orthorhombic Cu2RhZn4 [Cmmm]; r2SCAN; states at the Fermi level per eV per atom of its element (Rh 4d): 0.51; states at the Fermi level per eV per atom of its element (Cu 3d): 0.090; states at the Fermi level per eV per atom of its element (Zn 3d): 0.010